Computed values

WTi$_2$VC$_4$ (R-3m) was studied in optB88-vdW, where its electronic density of states near the Fermi level (within about 0.4 eV) equals 0.381 states/eV per atom.
The (110) surface of YSc2Pd3 (P4/mmm) (7.1 Å film) was studied in PBEsol, where its work function φ equals 3.54 eV.
Hg substituting for Ga (5-fold site) in SrAu2Ga2 (Cmme) (1 in 12) was studied in r²SCAN+D3(BJ)-ATM, where its electronic density of states near the Fermi level (within about 0.4 eV) equals 0.406 states/eV per atom.
Within r²SCAN+rVV10, SnMoPtSe6 (Cm) (remark: doubtful: the cell and its end members may not have kept one structure) is found to have a mixing energy relative to Sn$_2$PtSe$_6$ and Mo$_2$PtSe$_6$ in the C2/m structure of 130.2 meV per atom.